Simulation summary

- Pt$_4$S$_2$Se$_5$Te [#156], +1.5% biaxial strain in the (0001) plane, other dimensions held: r²SCAN+rVV10 near-Fermi-level density of states (DOS, window half-width ≈ 0.4 eV) 0.257 states/eV per atom
- ScBrI2 [P21/m]: DFT-PBEsol lowest Γ-point phonon frequency excluding acoustic modes (imaginary reported as negative) 26.55 cm⁻¹, relative permittivity ε$_r$ (electronic contribution, averaged over directions) 4.851, direction-averaged n(0) 2.202
- AsCsKLi$_4$P [#25]: DFT (r2SCAN) effective mass of electrons 0.30 mₑ
- Br$_2$S$_2$Zr [#12]: BEEF-vdW lowest Γ-point phonon frequency excluding acoustic modes (imaginary reported as negative) 56.28 cm⁻¹
- As$_4$Ga$_3$In [#6], on the lattice of InGa3P4: evGW0@r²SCAN calculated direct band gap 1.601 eV [experimental value: In0.25Ga0.75As (alloy, F-43m): band gap 1.18 eV (film, strained on GaAs, optical measurement)]
- AlInP$_2$ [#115], +3% biaxial strain in the (001) plane, other dimensions held: vdW-DF2 calculated direct band gap 0.725 eV [experimental value: Al0.5In0.5P (alloy, F-43m): smallest direct gap 2.61 eV (film, 6e+17 carriers per cm³, p-type cladding layer in laser structure, photoreflectance)]
- Al$_2$Ti$_3$W [#164]: DFT (LDA) average volume per atom 15 Å3/atom
- CsH$_2$I$_4$K [#97]: DFT (LDA) Debye temperature from elastic constants 104.4 K